Calculated properties

optB88-vdW//rev-vdW-DF2 gives SiH$_2$Cl* → SiHCl* + H* on Ru(0001) (remark: not checked against measurements) a reaction energy (each species adsorbed separately) of -0.20 eV.
r²SCAN+rVV10 predicts that the reaction Al-O + HF → Al-F + H-O of one molecule with one Al-O bond in amorphous phase of Al$_2$SiO$_5$ (at one 1.75 Å bond picked as typical, with the attacked Al bonded to 4 O, and the leaving O to 3 Al at angles of 93° and 146° to the bond) (remark: this method missed its lab check on reaction energies; a learned potential made the glass; other bonds change too; the search is unsure in glasses with a metal) has a reaction energy (from the free gas and the empty glass, negative if favourable) of -0.66 eV.
rev-vdW-DF2 predicts that BH$_2$OH* → BH$_2$* + OH* on Mo(111) (remark: not checked against measurements) has a reaction energy (each species adsorbed separately) of -0.44 eV.
optB88-vdW//r²SCAN+rVV10 predicts that the reaction N-H* + Ru(EtCp)(NC4H4) → N-Ru(EtCp)* + pyrrole (Ru(EtCp)(NC4H4) = (ethylcyclopentadienyl)(pyrrolyl)ruthenium) on AlN(0001) with 3/4 ML NH$_2$ and 1/4 ML NH$_3$ on the top-layer Al atoms (1.00 nm² cell) (remark: not checked against measurements; other bonds change too; the polar slab has an unscreened field) has a reaction energy (from the separated reactants to the adsorbed products) of 0.40 eV, a reaction energy (from the separated reactants to the separated products) of 1.09 eV and a desorption energy of the gaseous product of 0.68 eV.
optB88-vdW//rev-vdW-DF2 gives Cp(ads) + O(ads) → cyclo[CCHCHCHCH](ads) + OH(ads) on the W(110) surface (remark: not checked against measurements) a reaction energy (each species adsorbed separately) of 1.02 eV.
RPBE//rev-vdW-DF2 gives SiCl$_4$* → SiCl$_3$* + Cl* on Rh(211) (remark: not checked against measurements) a reaction energy (each species adsorbed separately) of -1.56 eV.
RPBE//rev-vdW-DF2 predicts that surface decomposition of HCHO* to CH$_2$* + O* on the Si termination of Mo$_3$Si(110) (remark: not checked against measurements) has a reaction energy (each species adsorbed separately) of -0.68 eV.
r²SCAN+rVV10//rev-vdW-DF2 predicts that *Ni(CH$_2$CHCH$_2$)(CH$_2$CHCH) → *Ni(CH$_2$CHCH$_2$) + *CH$_2$CHCH on the Si-terminated (111) facet of NiSi$_2$ (remark: this method puts whole depositions too far uphill) has a reaction energy (each species adsorbed separately) of -0.54 eV.
r²SCAN+rVV10//rev-vdW-DF2 predicts that the reaction NH3* + Cl* → NH2* + HCl* on Si-terminated TaSi2(10-12) (remark: not checked against measurements) has a reaction energy (each species adsorbed separately) of 0.84 eV.
r²SCAN+rVV10//rev-vdW-DF2 predicts that the reaction SiH2SiH2* → 2 SiH2* on Co/Si-terminated CoSi(100) precovered with 12.8 Si per nm² (1.17 nm² cell) (remark: not checked against measurements; the surface itself rearranges; the slab's lower magnetic state isn't used) has a reaction energy (each species adsorbed separately) of 0.03 eV.
rev-vdW-DF2 predicts that the CH$_3$NH$_2$* → CH$_3$NH* + H* step on ruthenium/silicon-terminated CsCl-type RuSi(110) (remark: not checked against measurements) has a reaction energy (each species adsorbed separately) of 0.45 eV.
RPBE//rev-vdW-DF2 predicts that amidine formation on Ir(111) via Me-amd(ad) + N$_2$H$_4$(ad) → HMe-amd(ad) + NH$_2$NH(ad) (HMe-amd: N,N'-dimethylacetamidine, Me-amd: N,N'-dimethylacetamidinate) (remark: not checked against measurements) has a reaction energy (each species adsorbed separately) of 0.21 eV.
optB88-vdW//rev-vdW-DF2 gives SiBrCl$_3$* → SiBrCl$_2$* + Cl* on Si-terminated TiSi(210) (b < c < a) (remark: not checked against measurements) a reaction energy (each species adsorbed separately) of -1.78 eV.
rev-vdW-DF2 gives the reaction of adsorbed MoCl with adsorbed H to give adsorbed Mo and adsorbed HCl on the Si-terminated (110) surface of Mo$_5$Si$_3$ (remark: this method puts whole depositions too far uphill) a reaction energy (each species adsorbed separately) of 2.50 eV.
PBE0-D3(BJ) on r²SCAN+rVV10 geometries predicts that the reaction Si-O + HF → Si-F + H-O of one molecule with one Si-O bond in SiO$_2$ (amorphous, ordinary density, from bond switching) (at one 1.62 Å bond picked for a low transition state, with the attacked Si bonded to 4 O, and the leaving O to 2 Si at an angle of 122° to the bond) (remark: the same calculation in r2SCAN+rVV10 missed its lab check on reaction energies; the glass is a bond-switching model; the attacked bond doesn't fully break) has a reaction energy (from the free gas and the empty glass, negative if favourable) of -0.44 eV.
optB88-vdW//r²SCAN+rVV10 predicts that the reaction RuO4 → RuO3* + O* at a full inhibitor layer of trimethoxy(phenyl)silane (bound by SiPh(OMe)3 → SiC8H11O2* + CH3O*; 1.1 per nm²), less one molecule per cell, on TiN (100), bare (1.78 nm² cell) (remark: not checked against measurements; other bonds change too) has a reaction energy (from the separated reactants to the adsorbed products) of -8.30 eV.
rev-vdW-DF2 predicts that the reaction MoOCl4* + Si* → MoOCl3* + SiCl* on Si-terminated hexagonal MoSi2(10-11) (remark: this method puts whole depositions too far uphill) has a reaction energy (each species adsorbed separately) of -0.64 eV.
r²SCAN+rVV10 predicts that the reaction Si-H* + Mo(PhEt)2 → Si-Mo(PhEt)(PhEt·H)* (Mo(PhEt)2 = bis(ethylbenzene)molybdenum) on Si(100)-2×1:H, with a single H on every dimer atom (1.18 nm² cell) (remark: not checked against measurements; a structure isn't fully relaxed) has a reaction energy (from the separated reactants to the adsorbed products) of 0.12 eV.
RPBE//r²SCAN+rVV10 gives the etch step HBr(g) → Br (on 2 Zn) + H (on 1 O) (HBr splitting its H-Br bond, starting over Ga and O) on amorphous InGaZnO$_4$ with an unpassivated surface (1.16 nm² cell) (remark: not checked against measurements; one patch of a glass that a learned potential made) a reaction energy (from the separated reactants to the product) of -1.98 eV.
optB88-vdW//rev-vdW-DF2 gives the reaction AlH2(CH3)* → AlH2* + CH3* on Al-terminated Al3Ta(110) (remark: this method puts whole depositions too far uphill) a reaction energy (each species adsorbed separately) of 0.78 eV.
optB88-vdW//rev-vdW-DF2 predicts that CH$_3$CC(ads) → CH$_2$CC(ads) + H(ads) on IrAl(110) with mixed Al/Ir termination (remark: not checked against measurements) has a reaction energy (each species adsorbed separately) of 0.19 eV.
optB88-vdW//r²SCAN+rVV10 predicts that the reaction O-H* + Hf(MeCp)2Me(OMe) → O-Hf(MeCp)2Me* + MeOH (Hf(MeCp)2Me(OMe) = methoxo(methyl)bis(methylcyclopentadienyl)hafnium) at a full inhibitor layer of (dimethylamino)trimethylsilane (bound by SiMe3(NMe2) + H* → SiC3H9* + C2H7N; 2.5 per nm²) on a-HfO$_2$ (6.7 OH/nm²) (1.19 nm² cell) (remark: not checked against measurements; a surface atom is drawn up, over an unknown barrier; one patch of a glass that a learned potential made) has a reaction energy (from the separated reactants to the adsorbed products) of 0.97 eV and a reaction energy (from the separated reactants to the separated products) of 0.92 eV.
r²SCAN+rVV10 predicts that the reaction BH3(g) → BH2* + H* (dissociative adsorption; BH2 goes to the Ge atom and H to the Si atom) at two neighbouring rebonded atoms at a step's foot (bare Si and bare Ge) on otherwise H-covered Si(001)-2×1 with rebonded SB steps (4.73 nm² cell) (remark: not checked against measurements) has a reaction energy (from the separated reactants to the product) of -2.22 eV.
RPBE//rev-vdW-DF2 predicts that the reaction Zn(iPr-amd)(C2H5)* → Zn(C2H5)* + iPr-amd* on Co(0001) (iPr-amd: N,N'-diisopropylacetamidinate) (remark: this method puts whole depositions too far uphill) has a reaction energy (each species adsorbed separately) of -0.60 eV.